Calculated properties

Q: What does r²SCAN give for Y diffusion in bulk hcp Ru (remark: this method missed its lab check)?
A: The energy difference between substitutional Y and the most stable state of Y there is 0.00 eV and the relative stability of the Y_Ru–V_Ru pair (energy above the most stable Y state there) is 1.98 eV.

Task: estimate the RPBE result for Y diffusion in the Rh bulk (remark: the same calculation in r2SCAN missed its lab check).
Answer: energy difference between substitutional Y and the most stable state of Y there 0.00 eV and relative stability of the Y_Rh–V_Rh pair (energy above the most stable Y state there) 1.24 eV